{"compound": "reaction of Ti(NH₂)₂I₂ with NH₃ to form Ti(NH₂)₃I and HI in the gas phase", "method": "transition-state theory with Eckart tunneling on PBE0-D3(BJ)//ωB97X-D3(BJ)", "remark": "the same calculation in ωB97M-V missed its lab check on rates", "log10 of the high-pressure-limit rate constant (cm³ molecule⁻¹ s⁻¹) at 100 °C": -20.1, "log10 of the high-pressure-limit rate constant (cm³ molecule⁻¹ s⁻¹) at 200 °C": -18.5, "log10 of the high-pressure-limit rate constant (cm³ molecule⁻¹ s⁻¹) at 300 °C": -17.6, "log10 of the high-pressure-limit rate constant (cm³ molecule⁻¹ s⁻¹) at 400 °C": -16.9}
{"compound": "homogeneous gas reaction Pt(CH₃)₂(CO)₂ + SiF₂ → Pt(SiF₂CH₃)(CH₃)(CO)₂ (bond insertion)", "method": "transition-state theory with Eckart tunneling on PW6B95-D3(BJ)//ωB97X-D3(BJ)", "remark": "the same calculation in ωB97M-V missed its lab check on rates; may be far slower at low pressure", "log10 of the high-pressure-limit rate constant (cm³ molecule⁻¹ s⁻¹) at 100 °C": -16.0, "log10 of the high-pressure-limit rate constant (cm³ molecule⁻¹ s⁻¹) at 200 °C": -15.8, "log10 of the high-pressure-limit rate constant (cm³ molecule⁻¹ s⁻¹) at 300 °C": -15.7, "log10 of the high-pressure-limit rate constant (cm³ molecule⁻¹ s⁻¹) at 400 °C": -15.5}
{"compound": "the gas-phase oxygen transfer Rh(acac)(cod) + N2O → RhO(acac)(cod) + N2", "system": "acac: acetylacetonate, cod: 1,5-cyclooctadiene", "method": "transition-state theory with Eckart tunneling on PW6B95-D3(BJ)//ωB97X-D3(BJ)", "remark": "the same calculation in ωB97M-V missed its lab check on rates; needs a change of spin, so may be far slower; a far lower saddle may exist", "log10 of the high-pressure rate constant k∞ (cm³ molecule⁻¹ s⁻¹) on the triplet potential energy surface at T = 100 °C": -38.6, "log10 of the high-pressure rate constant k∞ (cm³ molecule⁻¹ s⁻¹) on the triplet potential energy surface at T = 200 °C": -33.1, "log10 of the high-pressure rate constant k∞ (cm³ molecule⁻¹ s⁻¹) on the triplet potential energy surface at T = 300 °C": -29.5, "log10 of the high-pressure rate constant k∞ (cm³ molecule⁻¹ s⁻¹) on the triplet potential energy surface at T = 400 °C": -27.0}
{"compound": "reaction of SiH₃N(CH₃)₂ with (CH₃)₃CNH₂ to form SiH₃NHC(CH₃)₃ and HN(CH₃)₂ in the gas phase", "method": "transition-state theory with Eckart tunneling on PW6B95-D3(BJ)//ωB97X-D3(BJ)", "remark": "the same calculation in ωB97M-V missed its lab check on rates", "log10 of the high-pressure-limit rate constant (cm³ molecule⁻¹ s⁻¹) at 100 °C": -30.4, "log10 of the high-pressure-limit rate constant (cm³ molecule⁻¹ s⁻¹) at 200 °C": -27.5, "log10 of the high-pressure-limit rate constant (cm³ molecule⁻¹ s⁻¹) at 300 °C": -25.5, "log10 of the high-pressure-limit rate constant (cm³ molecule⁻¹ s⁻¹) at 400 °C": -24.0}
{"compound": "gas-phase protolysis MoH2(EtCp)2 + HCOOH → MoH(EtCp)2(HCOO) + H2", "method": "transition-state theory with Eckart tunneling on r²SCAN-D4//ωB97X-D3(BJ)", "remark": "the same calculation in ωB97M-V missed its lab check on rates", "log10 of the high-pressure-limit rate constant (cm³ molecule⁻¹ s⁻¹) at 100 °C": -32.1, "log10 of the high-pressure-limit rate constant (cm³ molecule⁻¹ s⁻¹) at 200 °C": -28.4, "log10 of the high-pressure-limit rate constant (cm³ molecule⁻¹ s⁻¹) at 300 °C": -26.0, "log10 of the high-pressure-limit rate constant (cm³ molecule⁻¹ s⁻¹) at 400 °C": -24.2}
{"compound": "Zr(N(CH₃)₂)4(g) + CH₃OH(g) → Zr(N(CH₃)₂)3(CH₃O)(g) + HN(CH₃)₂(g)", "method": "transition-state theory with Eckart tunneling on PBE0-D3(BJ)//ωB97X-D3(BJ)", "remark": "the same calculation in ωB97M-V missed its lab check on rates; overstated, as the saddle lies below the reactants", "log10 of the high-pressure-limit rate constant (cm³ molecule⁻¹ s⁻¹) at 100 °C": -10.0, "log10 of the high-pressure-limit rate constant (cm³ molecule⁻¹ s⁻¹) at 200 °C": -11.0, "log10 of the high-pressure-limit rate constant (cm³ molecule⁻¹ s⁻¹) at 300 °C": -11.6, "log10 of the high-pressure-limit rate constant (cm³ molecule⁻¹ s⁻¹) at 400 °C": -12.0}
{"compound": "the gas-phase protolysis Sn(OH)2Cl2 + H2O → Sn(OH)3Cl + HCl", "method": "transition-state theory with Eckart tunneling on ωB97M-V//ωB97X-D3(BJ)", "remark": "this method missed its lab check on rates", "log10 of the high-pressure-limit rate constant (cm³ molecule⁻¹ s⁻¹) at 100 °C": -19.9, "log10 of the high-pressure-limit rate constant (cm³ molecule⁻¹ s⁻¹) at 200 °C": -18.7, "log10 of the high-pressure-limit rate constant (cm³ molecule⁻¹ s⁻¹) at 300 °C": -17.9, "log10 of the high-pressure-limit rate constant (cm³ molecule⁻¹ s⁻¹) at 400 °C": -17.3}
{"compound": "gas-phase silylation Cu(iPr-amd) + SiH2Cl2 → Cu(SiHCl2) + HiPr-amd", "system": "HiPr-amd: N,N'-diisopropylacetamidine, iPr-amd: N,N'-diisopropylacetamidinate", "method": "transition-state theory with Eckart tunneling on ωB97M-V//ωB97X-D3(BJ)", "remark": "not checked against measurements; overstated, as the saddle lies below the reactants; the pair may be trapped as a complex", "log10 of the high-pressure-limit rate constant (cm³ molecule⁻¹ s⁻¹) at 100 °C": -12.9, "log10 of the high-pressure-limit rate constant (cm³ molecule⁻¹ s⁻¹) at 200 °C": -13.4, "log10 of the high-pressure-limit rate constant (cm³ molecule⁻¹ s⁻¹) at 300 °C": -13.8, "log10 of the high-pressure-limit rate constant (cm³ molecule⁻¹ s⁻¹) at 400 °C": -13.9}